rVV10 run on ordered SnSSe0.5Te0.5 (P3m1, trigonal), with the lattice vectors of Zr2S2SeTe finished: lowest optical-branch frequency at the BZ center (negative for an imaginary mode) = 25.92 cm^-1
mBEEF run on CaF6LiZn (P312, trigonal) (remark: doubtful: a missing or small moment may come from starting with too little spin, or none) finished: density of states within about 0.2 eV of the Fermi energy = 1.065 states/eV per atom
PBEsol run on NbMo2 (Cmcm), at 4 GPa (remark: without LO-TO splitting) finished: highest Γ-point phonon frequency = 273 cm^-1
r2SCAN+D4 run on CsInO4RbTl (P2/m, monoclinic) finished: highest phonon frequency at q = 0 for the cell used in the calculation = 475.1 cm^-1
r2SCAN-L run on Cd2SSe2Sn (P3m1, trigonal) finished: formation energy = -0.57 eV per atom
r²SCAN run on GaIn2N5Y2 (R-3m, rhombohedral) finished: calculated smallest direct gap = 1.799 eV
r²SCAN run on MgN3O6Rb (R3, rhombohedral) finished: a = 7.375 Å, cell length c = 8.815 Å, ρ = 2.973 g/cm3, mean NN distance = 1.488 Å
HSE06 run on CoInRh2 (Fm-3m, cubic) finished: net magnetic moment μ = 0.72 μB per atom